Calculated properties

amorphous InGaZnO4 of low density (5.24 g/cm³), O atom (bonded to 2 In, 1 Ga and 1 Zn; 3.18 Å from the defect) at an O vacancy (charge 0; the missing O was bonded to 2 In and 2 Zn; nearest metals In at 1.7 Å, Zn at 1.9 Å, In at 2.1 Å, Zn at 2.1 Å and Ga at 3.4 Å) by DFT-r2SCAN (remark: not checked against measurements; a learned potential made the glass; with the core hole its sign may differ) -> O 1s BE shift (initial state only) vs. mean O BE of the defect-free film -0.16 eV, defect-induced initial-state shift in the O 1s binding energy of the same atom -0.25 eV